crystal; symmetry; case; theory; volume per atom [A^3/atom]
Ba4Mg3ZnGe4; I-42m, no. 121; -; SevenNet-l3i5 (machine-learned potential); 29.3
Ag2In; R3m; -; PET-OMAD-S (machine-learned potential); 18.6
ScGaAl2N4; Pmm2, no. 25; +4.5% equibiaxial strain in (001); r²SCAN; 11.9
In3Al4P4As3; R3m; -; PET-OMat-S (machine-learned potential); 24.3
AlScIn2N4; Cm, no. 8; -; r²SCAN; 11.3
Ca2MgH6; P-3m1, no. 164; -; PET-OMAD-S (machine-learned potential); 10.1
AlGaSnI6; R3, no. 146; under uniaxial strain of +1% in the [1-100] direction; r2SCAN+D3(BJ); 41.2
CsCd2BO3BrCl; R3, no. 146; -; HSE06; 28.2
Cs2Pt3Se4; Fmmm, no. 69; -; r²SCAN; 29.9
InB3As4; R3m; at 10 GPa; HSE12; 15.1
RbK2ReO4; I-4, no. 82; -0.8% equibiaxial strain in (001); PBEsol; 19.1
Ti2PdNiZn2In2; P-4m2, no. 115; -; MACE-MPA-0 (machine-learned potential); 16.0